Simulation summary

monoclinic Ta₃WNi₄B₄ [Pm] was studied in r²SCAN, where its K0 equals 301 GPa.

rhombohedral MgZn₃Ti₄O₁₂ [R3] was studied in r²SCAN, where its K0 equals 190 GPa.

Within r2SCAN+rVV10, cubic CsRbGeCl₆ [F-43m] is found to have a K0 of 17 GPa.

orthorhombic Sr₂₁La₆O₂₆ [Imm2] was studied in r²SCAN, where its K0 equals 92 GPa.

KAu8Ga14 [I4/mmm] was studied in r2SCAN+rVV10, where its K0 equals 85 GPa.

hexagonal RaSn₃ [P6₃/mmc] was studied in r²SCAN, where its K0 equals 31 GPa.

Within r2SCAN+rVV10, orthorhombic CuSi₂N₃ [Cmc2₁] is found to have a K0 of 193 GPa.

Within r²SCAN, Cu4CdZnO8 [F-43m] is found to have a K0 of 174 GPa.

Within r2SCAN+rVV10, trigonal In₂SnTe₂Se₂ [P-3m1] is found to have a K0 of 27 GPa.

orthorhombic LiGaSb₂ [Pca2₁] was studied in r2SCAN+rVV10, where its K0 equals 41 GPa.

La4O5Te [P-3m1] was studied in r²SCAN, where its K0 equals 103 GPa.

Within r²SCAN, KCa3Nb4O12 [Im-3] is found to have a K0 of 188 GPa.

trigonal Cu₂Mg₅Cd₃I₁₈ [P321] was studied in r2SCAN+rVV10, where its K0 equals 20 GPa.

orthorhombic Sn₂GeRuS₄ [Cmc2₁] was studied in r²SCAN, where its K0 equals 42 GPa.

Within GGA-PBEsol, hexagonal NbReSi [P-62m] is found to have a K0 of 263 GPa.

cubic Ba₃V₂S₈ [I-43d] was studied in r²SCAN, where its K0 equals 23 GPa.